DD-PBE0 on HSE06 geometries gives the (H_i + Ge_Al) complex in AlN (charge +1, spin 1/2, about Cs symmetry, nucleus: Al with 4 N at 1.88 to 1.90 Å, 3.96 Å from the atom with the most spin) (remark: this charge is never the stable one; the isotropic part lacks core polarization) an isotropic ²⁷Al hyperfine coupling a of 28.6 MHz and an axial ²⁷Al hyperfine coupling b (A∥ = a + 2b) of 2.84 MHz.